Simulation summary

ordered Zr₀.₅Ti₀.₅O₂ in Cmmm, shear strain of +0.75% between the [100] and [001] directions by rigid-ion Morse (force field) => energy difference ΔE with respect to the unstrained lattice 0.416 meV per atom, σ_shear 1.533 GPa
sodium lanthanum titanate in P4/mmm, ε_biax = +1% in the (110) plane by PBE => energy difference ΔE with respect to the unstrained lattice 2.264 meV per atom, average in-plane normal stress (+ tensile, − compressive) 3.287 GPa
Ca₂TiSiO₆ in Fm-3m, biaxially strained by +4.5% in the (001) plane, cell otherwise fixed by PBEsol => energy difference ΔE with respect to the unstrained lattice 55.51 meV per atom, average in-plane normal stress (+ tensile, − compressive) 17.38 GPa
monoclinic InGaO₃, ε_biax = +4.5% in the (010) plane by PBEsol => energy difference ΔE with respect to the unstrained lattice 37.22 meV per atom, average in-plane normal stress (+ tensile, − compressive) 10.53 GPa
ordered In₀.₅Ga₀.₅N in P3m1, ε_biax = +1% in the (0001) plane by GFN1-xTB (tight binding) => energy difference ΔE with respect to the unstrained lattice 1.528 meV per atom, average in-plane normal stress (+ tensile, − compressive) 1.579 GPa
ordered Sn₀.₅Ge₀.₅S₀.₂₅Se₀.₇₅ in R-3m, ε_biax = +0.8% in the (0001) plane by PBEsol => energy difference ΔE with respect to the unstrained lattice 0.759 meV per atom, average in-plane normal stress (+ tensile, − compressive) 0.726 GPa
Ge₂PBr, freestanding sheet, uniaxially strained by -1.2% along a shortest lattice vector by PET-OMat-S (machine-learned potential) => energy difference ΔE with respect to the unstrained lattice 0.742 meV per atom, σ2D (uniaxial, tensile positive) -0.926 N/m
tetragonal bismuth oxybromide in P4/nmm, +1.5% uniaxial strain parallel to [100] by rev-vdW-DF2 => energy difference ΔE with respect to the unstrained lattice 1.201 meV per atom, uniaxial stress (+ tensile, − compressive) 1.215 GPa
MoSeTe, freestanding sheet, both in-plane lattice constants changed by +2.4% by CHGNet 0.3.0 (machine-learned potential) => energy difference ΔE with respect to the unstrained lattice 7.931 meV per atom, mean in-plane 2D stress (positive = tensile) 1.215 N/m
LiNbO3 in C2/m, -0.5% uniaxial strain along [010] by CHGNet 0.3.0+D3(BJ) (machine-learned potential) => energy difference ΔE with respect to the unstrained lattice 0.108 meV per atom, uniaxial stress (+ tensile, − compressive) -0.565 GPa
ordered W₀.₅Mo₀.₅S₂ in P-6m2, biaxially strained by +2.25% in the (0001) plane, cell otherwise fixed by r²SCAN+rVV10 => energy difference ΔE with respect to the unstrained lattice 16.45 meV per atom, average in-plane normal stress (+ tensile, − compressive) 6.298 GPa
ScGa₃Al₂N₆ in Cm, +1.5% uniaxial strain parallel to [100] by PET-OMAD-S (machine-learned potential) => energy difference ΔE with respect to the unstrained lattice 1.724 meV per atom, uniaxial stress (+ tensile, − compressive) 3.187 GPa
Hf₃Nb₅C₂N₆ in Amm2, biaxially strained by +2% in the (001) plane, cell otherwise fixed by PET-OMAD-S (machine-learned potential) => energy difference ΔE with respect to the unstrained lattice 17.32 meV per atom, average in-plane normal stress (+ tensile, − compressive) 12.10 GPa
Sr2TiSnO6 in P4/mmm, +1% uniaxial strain along [100] by rigid-ion Morse (force field) => energy difference ΔE with respect to the unstrained lattice 0.978 meV per atom, uniaxial stress (+ tensile, − compressive) 2.429 GPa
SnGeSi₄ in P-1, -1.5% uniaxial strain parallel to [010] by MACE-MPA-0 (machine-learned potential) => energy difference ΔE with respect to the unstrained lattice 1.678 meV per atom, uniaxial stress (+ tensile, − compressive) -1.540 GPa
WVC₂ in Pmm2, ε_biax = +1% in the (001) plane by MACE-MPA-0 (machine-learned potential) => energy difference ΔE with respect to the unstrained lattice 4.566 meV per atom, average in-plane normal stress (+ tensile, − compressive) 7.355 GPa
Re3Ir in I4/mmm, -1% biaxial strain in the (001) plane by MACE-MPA-0 (machine-learned potential) => energy difference ΔE with respect to the unstrained lattice 5.696 meV per atom, average in-plane normal stress (+ tensile, − compressive) -6.277 GPa
Nb₂CO₂, freestanding sheet, both in-plane lattice constants changed by +1% by MACE-MPA-0 (machine-learned potential) => energy difference ΔE with respect to the unstrained lattice 3.195 meV per atom, mean in-plane 2D stress (positive = tensile) 2.916 N/m
TiSTe, freestanding sheet, both in-plane lattice constants changed by +2% by PBE+SOC => energy difference ΔE with respect to the unstrained lattice 5.867 meV per atom, mean in-plane 2D stress (positive = tensile) 1.342 N/m
ordered Ba₀.₅Ca₀.₅WO₄ in I-4, ε_biax = -0.5% in the (001) plane by LDA => energy difference ΔE with respect to the unstrained lattice 0.323 meV per atom, average in-plane normal stress (+ tensile, − compressive) -0.754 GPa
NiAgCu₄Al₂ in R3m, +1.6% uniaxial strain parallel to [11-20] by PET-OMat-S (machine-learned potential) => energy difference ΔE with respect to the unstrained lattice 0.625 meV per atom, uniaxial stress (+ tensile, − compressive) 1.067 GPa
trigonal selenium, under uniaxial strain of +2% in the [0001] direction, other dimensions fixed by PBE+D3(BJ) => energy difference ΔE with respect to the unstrained lattice 2.343 meV per atom, uniaxial stress (+ tensile, − compressive) 1.986 GPa
ZnCdTe2 in P-4m2, +3.6% biaxial strain in the (001) plane, other dimensions held by PBE => energy difference ΔE with respect to the unstrained lattice 21.64 meV per atom, average in-plane normal stress (+ tensile, − compressive) 2.677 GPa
O3-NaScO2 in R-3m, +2.4% uniaxial strain along [0001] by PET-MAD-S 1.6+D3(BJ) (machine-learned potential) => energy difference ΔE with respect to the unstrained lattice 3.564 meV per atom, uniaxial stress (+ tensile, − compressive) 4.083 GPa
Si₈C₇Ge in Pm, ε_biax = +0.5% in the (001) plane by PET-OMAD-S (machine-learned potential) => energy difference ΔE with respect to the unstrained lattice 0.862 meV per atom, average in-plane normal stress (+ tensile, − compressive) 2.315 GPa
molybdenum dioxide, freestanding sheet, both in-plane lattice constants changed by +2% by PBEsol => energy difference ΔE with respect to the unstrained lattice 18.22 meV per atom, mean in-plane 2D stress (positive = tensile) 6.226 N/m
K₃TaNb₂O₉ in P4mm, +3% uniaxial strain parallel to [110] by MACE-MPA-0 (machine-learned potential) => energy difference ΔE with respect to the unstrained lattice 8.264 meV per atom, uniaxial stress (+ tensile, − compressive) 6.593 GPa
Ti₃Nb₂N₅ in R-3m, ε_biax = +0.8% in the (10-10) plane by PET-OMAD-S (machine-learned potential) => energy difference ΔE with respect to the unstrained lattice 1.913 meV per atom, average in-plane normal stress (+ tensile, − compressive) 3.837 GPa
Pb₇SSe₃Te₃ in Cm, shear strain of +4.5% between the [100] and [010] directions by r2SCAN (remark: doubtful: the cells may differ in a second way, such as a distortion that only some of them made, so their differences needn't come from the stated change) => energy difference ΔE with respect to the unstrained lattice -0.299 meV per atom, σ_shear 0.487 GPa
ordered Li₄Si₀.₅Ge₀.₅O₄ in Amm2, under uniaxial strain of +1% in the [010] direction, other dimensions fixed by PET-MAD-S 1.6 (machine-learned potential) => energy difference ΔE with respect to the unstrained lattice 0.494 meV per atom, uniaxial stress (+ tensile, − compressive) 1.700 GPa
B1 titanium carbide, -2% uniaxial strain parallel to [001] by GFN1-xTB (tight binding) => energy difference ΔE with respect to the unstrained lattice 4.708 meV per atom, uniaxial stress (+ tensile, − compressive) -7.969 GPa
ordered Ge₀.₂₅Si₀.₇₅O₂ in Immm, biaxially strained by +1.5% in the (001) plane, cell otherwise fixed by PBEsol => energy difference ΔE with respect to the unstrained lattice 8.617 meV per atom, average in-plane normal stress (+ tensile, − compressive) 11.41 GPa